Computed values

formula & system & theory & remark & result \\
\hline
OH-terminated α-cristobalite SiO2(101) with 4.9 single Si-OH groups per nm² & band of the torsion of OH bonded to Hf (one mode per cell) at the reacting site before the step Hf-O-H* + Ti(OMe)4 → Hf-O-Ti(OMe)3* + MeOH (earlier: HfCl4 binds at O-H and loses Cl as HCl, then H2O replaces the grafted group's Cl with OH, releasing HCl (three times)), 1.6 nm² per periodic cell & r²SCAN+rVV10 & such values missed their lab check in r2SCAN+rVV10; less sure, as it couples to atoms that were held & harmonic vibrational frequency 429 1/cm; harmonic wavenumber ν̃ of the deuterated analogue (D instead of H) 328 1/cm \\
OH/H-terminated GaAs(110) (one OH on each surface Ga, one H on each surface As) & band of the O-H stretch of OH bonded to Ga (5 modes per cell) at the reacting site before the step O-H* + MoO2Cl2 → O-MoO2Cl* + HCl, 1.4 nm² per periodic cell & PBEsol & - & mean harmonic wavenumber weighted by IR intensity 3680 1/cm \\
amorphous InGaZnO4 with 6.9 OH per nm² & band of the antisymmetric C-H stretch of CH3 bonded to Si (the higher in wavenumber of 2 such; 3 modes per cell) at the reacting site after the step O-H* + O-SiMe2(NMe2)* → (O)2SiMe2* + HNMe2 (earlier: SiMe2(NMe2)2 binds at O-H and loses NMe2 as HNMe2), 1.2 nm² cell & rev-vdW-DF2 & such values missed their lab check in r2SCAN+rVV10; one small patch, and a learned potential made the glass; the product may have lower forms & mean harmonic wavenumber weighted by IR intensity 3014 1/cm \\
Si(110) slab with H atoms on the remaining surface sites & band of the Ge-C stretch of CH3 bonded to Ge (one mode per cell) at the reacting site before the step CH3* + H* → CH4(g) (at two bonded surface atoms (Ge-CH3 and Ge-H)), 1.3 nm² per periodic cell & rev-vdW-DF2 & - & harmonic vibrational frequency 539 1/cm \\
hydroxylated α-Al2O3(1-102), with 4.1 terminal OH and 4.1 bridging OH per nm² & band of the bend of OH bonded to Al (one mode per cell) at the reacting site before the step O-H* + SiMe3(NMe2) → O-SiMe3* + HNMe2, 1.2 nm² cell & rev-vdW-DF2 & such values missed their lab check in r2SCAN+rVV10 & harmonic vibrational frequency 743 1/cm \\
uncovered (110) face of molybdenum & band of the antisymmetric C-H stretch of CH3 bonded to C (one mode per cell) at the reacting site before the step Et* + H* → C2H6 (earlier: C2H6 dissociates at a bond to H), 1.1 nm² per periodic cell & r²SCAN+rVV10 & such values missed their lab check in r2SCAN+rVV10 & harmonic vibrational frequency 3114 1/cm; Morse-estimated fundamental ν_01 2983 1/cm; harmonic wavenumber ν̃ of the deuterated analogue (D instead of H) 2312 1/cm \\
uncovered (111) face of iridium & band of the rock of CH3 bonded to Si (mixed with the antisymmetric Si-C stretch of CH3 bonded to Si; the 2nd highest in wavenumber of 3 such; 2 modes per cell) at the reacting site after the step SiMe3* → SiMe2* + Me* (earlier: SiMe3(NMe2) dissociates at its bond to NMe2), 1.0 nm² per periodic cell & PBEsol & such values missed their lab check in r2SCAN+rVV10; the product may have lower forms & mean harmonic wavenumber weighted by IR intensity 710 1/cm \\
hydroxylated (-111) face of monoclinic-phase HfO2 with singly coordinated OH at 2.3 nm⁻² and bridging OH at 2.3 nm⁻² & band of the skeletal bend at Hf bonded to five O (mixed with the Hf-O stretch of O bonded to C and two Hf; 2 modes per cell) at the reacting site after the step O-H* + Hf(OMe)4 → O-Hf(OMe)3* + MeOH, 1.3 nm² per periodic cell & r²SCAN+rVV10 & such values missed their lab check in r2SCAN+rVV10; the product may have lower forms; less sure, as it couples to atoms that were held & mean harmonic wavenumber weighted by IR intensity 342 1/cm; harmonic wavenumber ν̃ of the deuterated analogue (D instead of H) 328 1/cm \\